DFT results

crystal & symmetry & experiment & theory & remark & formation energy [eV/atom] \\
\hline
TaMoS$_{2}$Te$_{2}$ & P3m1 & - & r2SCAN+D3(BJ) & - & -0.70 \\
Y$_{2}$CoAg & P4/mmm & - & LDA & doubtful: it includes the strain energy of another functional's geometry & -0.26 \\
Nb5C6 & P63/mcm & - & PBE & - & -0.16 \\
SrAl2TiO6 & P4/mmm & - & PBEsol & - & -2.67 \\
WSi & P-6m2 & - & PBE & - & -0.07 \\
cubic SrZrO3 & Pm-3m & SrZrO3 (Pnma): formation enthalpy = -1767.3 kJ/mol (298 K) & r2SCAN & - & -3.60 \\
YScIn$_{2}$N$_{4}$ & R-3m & - & PBEsol & - & -0.86 \\
HfSn$_{2}$O$_{6}$ & I4/mmm & - & MACE-MPA-0 (machine-learned potential) & - & -2.27 \\
NaAgH$_{2}$O$_{2}$ & Pm & - & r2SCAN+D4 & doubtful: it includes the strain energy of another functional's geometry & -0.97 \\
ordered Mg$_{0.25}$Zn$_{0.75}$O & Cm & - & PBEsol & - & -1.80 \\
Ga4TeSeS2 & Fmm2 & - & r2SCAN & - & -0.43 \\
Ce$_{3}$SnO$_{8}$ & C2/m & - & LDA & doubtful: it includes the strain energy of another functional's geometry & -3.29 \\